Calculated properties

With r2SCAN+rVV10, we obtain for KHgOCl (space group Pmma, orthorhombic) a field gradient Vzz (K) of -1.74 ×10²¹ V/m², a field gradient's asymmetry (K) of 0.55, a quadrupole coupling size (K) of 2.54 MHz, a highest NQR line (K) of 1.33 MHz, a field gradient Vzz (O) of -13.9 ×10²¹ V/m² and a field gradient's asymmetry (O) of 0.43.
With r²SCAN, we obtain for CaPd4As2 (space group Cmmm, orthorhombic) a field gradient Vzz (Ca) of -1.85 ×10²¹ V/m², a field gradient's asymmetry (Ca) of 0.17, a quadrupole coupling size (Ca) of 1.82 MHz, a highest NQR line (Ca) of 0.389 MHz, a field gradient Vzz (As) of 14.1 ×10²¹ V/m² and a field gradient's asymmetry (As) of 0.13.
Calculations on Pd4SnSb12 (space group Im-3, cubic) with r2SCAN+rVV10 yield a field gradient Vzz (Pd) of -0.84 ×10²¹ V/m², a field gradient's asymmetry (Pd) of 0.00, a quadrupole coupling size (Pd) of 13.5 MHz, a highest NQR line (Pd) of 4.04 MHz, a field gradient Vzz (Sn) of 0.00 ×10²¹ V/m² and a field gradient Vzz (Sb) of -7.65 ×10²¹ V/m².
Calculations on LiAc2BiO6 (space group P21/c, monoclinic) with r²SCAN yield a field gradient Vzz (Li) of -0.025 ×10²¹ V/m², a field gradient's asymmetry (Li) of 0.59, a quadrupole coupling size (Li) of 0.024 MHz, a highest NQR line (Li) of 0.013 MHz, a field gradient Vzz (Bi) of -3.61 ×10²¹ V/m² and a field gradient's asymmetry (Bi) of 0.93.
Calculations on NaCaPS4 (space group P21/m) with r²SCAN yield a field gradient Vzz (Na) of 0.50 ×10²¹ V/m², a field gradient's asymmetry (Na) of 0.15, a quadrupole coupling size (Na) of 1.25 MHz, a highest NQR line (Na) of 0.629 MHz, a field gradient Vzz (Ca) of 1.74 ×10²¹ V/m² and a field gradient's asymmetry (Ca) of 0.76.
Calculations on BaHgF6 (space group R-3m, rhombohedral) with r²SCAN yield a field gradient Vzz (Ba) of 1.13 ×10²¹ V/m², a field gradient's asymmetry (Ba) of 0.00, a quadrupole coupling size (Ba) of 6.45 MHz, a highest NQR line (Ba) of 3.22 MHz, a field gradient Vzz (F) of 20.5 ×10²¹ V/m² and a field gradient's asymmetry (F) of 0.19.
With r2SCAN+rVV10, we obtain for Rb2Tl2Cl5 (space group Ima2) a field gradient Vzz (Rb) of -0.99 ×10²¹ V/m², a field gradient's asymmetry (Rb) of 0.75, a quadrupole coupling size (Rb) of 3.20 MHz and a highest NQR line (Rb) of 1.74 MHz.
With r2SCAN+rVV10, we obtain for BaGaAs (space group C2/m, monoclinic) a field gradient Vzz (Ba) of 3.25 ×10²¹ V/m², a field gradient's asymmetry (Ba) of 0.54, a quadrupole coupling size (Ba) of 18.5 MHz, a highest NQR line (Ba) of 9.70 MHz, a field gradient Vzz (Ga) of -4.54 ×10²¹ V/m² and a field gradient's asymmetry (Ga) of 0.75.
Calculations on ZrIr5 (space group Cmmm, orthorhombic) with r²SCAN yield a field gradient Vzz (Zr) of 2.19 ×10²¹ V/m², a field gradient's asymmetry (Zr) of 0.04, a quadrupole coupling size (Zr) of 9.31 MHz and a highest NQR line (Zr) of 2.79 MHz.
With r²SCAN, we obtain for La5Al2Sn2 (space group Cmce, orthorhombic) a field gradient Vzz (Al) of -0.96 ×10²¹ V/m², a field gradient's asymmetry (Al) of 0.38, a quadrupole coupling size (Al) of 3.39 MHz, a highest NQR line (Al) of 0.989 MHz, a field gradient Vzz (Sn) of 10.2 ×10²¹ V/m² and a field gradient's asymmetry (Sn) of 0.18.
Calculations on Na2(NH3)3BC3N3 (space group Cmc21, orthorhombic) with r2SCAN+rVV10 yield a field gradient Vzz (B) of -0.93 ×10²¹ V/m², a field gradient's asymmetry (B) of 0.08, a quadrupole coupling size (B) of 0.913 MHz and a highest NQR line (B) of 0.457 MHz.
With r²SCAN, we obtain for Hf3Zr3NiSn2 (space group P-62m, hexagonal) a field gradient Vzz (Hf) of -7.01 ×10²¹ V/m², a field gradient's asymmetry (Hf) of 0.51, a quadrupole coupling size (Hf) of 571 MHz, a highest NQR line (Hf) of 119 MHz, a field gradient Vzz (Zr) of 6.13 ×10²¹ V/m² and a field gradient's asymmetry (Zr) of 0.52.
Calculations on TaAsO4 (space group Pnna, orthorhombic) with r²SCAN yield a field gradient Vzz (Ta) of 44.3 ×10²¹ V/m², a field gradient's asymmetry (Ta) of 0.29, a quadrupole coupling size (Ta) of 3398 MHz, a highest NQR line (Ta) of 722 MHz, a field gradient Vzz (As) of -26.9 ×10²¹ V/m² and a field gradient's asymmetry (As) of 0.78.
Calculations on Y8P3SeS4 (space group R-3m, rhombohedral) with r²SCAN yield a field gradient Vzz (P) of -0.44 ×10²¹ V/m², a field gradient's asymmetry (P) of 0.94, a field gradient Vzz (Se) of 1.73 ×10²¹ V/m² and a field gradient's asymmetry (Se) of 0.00.
With r²SCAN, we obtain for Hf3ZrGe2 (space group Fmm2) a field gradient Vzz (Zr) of -1.62 ×10²¹ V/m², a field gradient's asymmetry (Zr) of 0.46, a quadrupole coupling size (Zr) of 6.89 MHz, a highest NQR line (Zr) of 1.99 MHz, a field gradient Vzz (Ge) of 12.8 ×10²¹ V/m² and a field gradient's asymmetry (Ge) of 0.02.
Calculations on SmCu4Ag (space group F-43m) with r²SCAN yield a field gradient Vzz (Sm) of 0.00 ×10²¹ V/m², a field gradient Vzz (Cu) of -3.81 ×10²¹ V/m², a field gradient's asymmetry (Cu) of 0.00, a quadrupole coupling size (Cu) of 20.3 MHz, a highest NQR line (Cu) of 10.1 MHz and a field gradient Vzz (Ag) of 0.00 ×10²¹ V/m².
Calculations on InTiVF6 (space group C2/c, monoclinic) with r2SCAN+U yield a field gradient Vzz (In) of -2.23 ×10²¹ V/m², a field gradient's asymmetry (In) of 0.44, a quadrupole coupling size (In) of 41.6 MHz, a highest NQR line (In) of 6.83 MHz, a field gradient Vzz (Ti) of 8.05 ×10²¹ V/m² and a field gradient's asymmetry (Ti) of 0.28.
Calculations on AgCuF4 (space group P21/c, monoclinic) with r2SCAN+U yield a field gradient Vzz (Ag) of -14.4 ×10²¹ V/m², a field gradient's asymmetry (Ag) of 0.24, a field gradient Vzz (Cu) of -22.7 ×10²¹ V/m², a field gradient's asymmetry (Cu) of 0.07, a quadrupole coupling size (Cu) of 121 MHz and a highest NQR line (Cu) of 60.4 MHz.
With r²SCAN, we obtain for SrTaRuAs2 (space group I-4m2, tetragonal) a field gradient Vzz (As) of 8.68 ×10²¹ V/m², a field gradient's asymmetry (As) of 0.29, a quadrupole coupling size (As) of 65.2 MHz and a highest NQR line (As) of 33.1 MHz.
With r²SCAN, we obtain for Pd2Au8Zn (space group C2/m, monoclinic) a field gradient Vzz (Pd) of -0.59 ×10²¹ V/m², a field gradient's asymmetry (Pd) of 0.04, a quadrupole coupling size (Pd) of 9.37 MHz, a highest NQR line (Pd) of 2.81 MHz, a field gradient Vzz (Zn) of 0.34 ×10²¹ V/m² and a field gradient's asymmetry (Zn) of 0.55.
Calculations on TaPt14Cu (space group P4/mmm) with r²SCAN yield a field gradient Vzz (Ta) of -5.07 ×10²¹ V/m², a field gradient's asymmetry (Ta) of 0.00, a quadrupole coupling size (Ta) of 389 MHz, a highest NQR line (Ta) of 83.3 MHz, a field gradient Vzz (Cu) of 1.02 ×10²¹ V/m² and a field gradient's asymmetry (Cu) of 0.00.
With r²SCAN, we obtain for PbZr3O7 (space group P21/m, monoclinic) a field gradient Vzz (Pb) of -32.3 ×10²¹ V/m² and a field gradient's asymmetry (Pb) of 0.48.
Calculations on Y8RuCu2 (space group C2/m) with r²SCAN yield a field gradient Vzz (Ru) of 4.96 ×10²¹ V/m², a field gradient's asymmetry (Ru) of 0.84, a quadrupole coupling size (Ru) of 55.2 MHz, a highest NQR line (Ru) of 15.0 MHz, a field gradient Vzz (Cu) of -3.90 ×10²¹ V/m² and a field gradient's asymmetry (Cu) of 0.42.
Calculations on Pb3Si2B6O16 (space group P-1, triclinic) with r²SCAN yield a field gradient Vzz (Si) of -1.34 ×10²¹ V/m² and a field gradient's asymmetry (Si) of 0.94.